Computed values

Crystal; Space group; System; Method; Remark; Total magnetic moment per cell [μ_B]; Largest atomic spin magnetic moment [μ_B]
ordered MgS₀.₅Se₀.₅; #119; N dopant on a S site (N_S), 1 of 8 replaced; PBE; doubtful; 0.257; 0.092
MoCr₂Si₆; #21; Ta dopant on a Mo site (Ta_Mo), 1 of 4 replaced; mBJ; doubtful: the moment doesn't fit the electron count, so bands are partly filled on this k-mesh; 0.710; 0.137
cubic perovskite SrTiO₃; -; neutral Ti antisite on the Sr site (Ti_Sr), supercell of 40 atoms; PBE+U; -; 2; 1.855
InN; -; C dopant on a N site (C_N), doped with 5.56% carbon; PBE; doubtful; 0.356; 0.063
ScCu₂AlO₄; #10; neutral Cu antisite on the Sc site (Cu_Sc), supercell of 32 atoms; PBE; doubtful: the moment doesn't fit the electron count, so bands are partly filled on this k-mesh; 1.611; 0.664
Zn2SeTe; R3m; Sb substituting for Se, 1 in 7; LDA; doubtful; 0.290; 0.076
Cd2Zn3S3Te2; R3m; neutral Zn vacancy (site 2 of 3), 30-atom cell; r2SCAN; doubtful: the moment doesn't fit the electron count, so bands are partly filled on this k-mesh; 0.748; 0.058
Ti3GeO8; P2/m; neutral Ti vacancy (site 2 of 2), 48-atom cell; r2SCAN; doubtful: the moment doesn't fit the electron count, so bands are partly filled on this k-mesh; 2.584; 0.187
21R-SiC; R3m; Al substituting for Si (site 5 of 7), 4.76% Al; PBEsol; doubtful; 0.161; 0.030
ordered Mg₀.₅Zn₀.₅O; #156; neutral vacant Zn site (Va_Zn), -4.5% biaxial strain in the (0001) plane, 36-atom supercell; PBE+D3; -; 1.995; 0.331
kesterite-type Cu₂ZnSnS₄; -; Nb dopant on a Sn site (Nb_Sn), 1 of 4 replaced; PBEsol; doubtful: the moment doesn't fit the electron count, so bands are partly filled on this k-mesh; 0.856; 0.676
Sb6SeTe8; P1; neutral Sb vacancy (site 1 of 6), 30-atom cell; PBE+D3(BJ); doubtful; 0.000; 0.000
ordered Ba₀.₅Sr₀.₅Zr₀.₅Ti₀.₅O₃; #82; Y dopant on a Zr site (Y_Zr), 1 of 4 replaced; PBE; doubtful: the run may have ended in a false, metastable or unconverged electronic or spin state; 0.000; 0.000
Suzuki phase Na₆MnCl₈; -; neutral vacant Na site (Va_Na), supercell of 30 atoms; PBE; -; 9; 4.186
Cs2HfCl6; Fm-3m; S substituting for Cl, 1 in 24; PBE; -; 1; 0.476
ordered In₀.₅Al₀.₅N; #156; Cd dopant on an In site (Cd_In), at a (0001) biaxial strain of +1.5% (ordered structure's axes), site fraction 1/9; revPBE+D3(BJ); doubtful: the moment doesn't fit the electron count, so bands are partly filled on this k-mesh; 0.869; 0.201
anatase-type ZrO2; I41/amd; Y substituting for Zr, 1 in 10; PBEsol; -; 1; 0.094
ordered SnGe₀.₅Si₁.₅N₄; #6; neutral H interstitial (Hᵢ), supercell of 28 atoms; r2SCAN+rVV10; -; 1; 0.164
ordered Hf₀.₅Zr₀.₅O₂; #115; N dopant on an O site (N_O) (next to 2 Hf), 25% N doping, -1% biaxial strain in the (001) plane; SCAN; -; 1; 0.502
ordered Ga₀.₂₅Al₀.₇₅As; #38; neutral vacant As site (Va_As) (next to 4 Al), supercell of 32 atoms; optB88-vdW; doubtful; 0.443; 0.036
Na2Cu2TeO6; C2/m; neutral H interstitial, 33-atom cell; r2SCAN; -; 1.004; 0.647
ordered AlP₀.₃₇₅As₀.₆₂₅; #160; neutral vacant Al site (Va_Al) (site 8 of 8), supercell of 48 atoms; LAK; doubtful: the moment doesn't fit the electron count, so bands are partly filled on this k-mesh; 1.667; 0.270
W4SSe7; P3m1; In substituting for W (site 1 of 4), 1 in 12; PBE+D3(BJ); doubtful: the moment doesn't fit the electron count, so bands are partly filled on this k-mesh; 0.747; 0.169
ordered Ga₀.₇₅Al₀.₂₅P; #156; Si dopant on a Ga site (Si_Ga) (site 2 of 3), doped with 8.33% silicon; r2SCAN; doubtful; 0.336; 0.024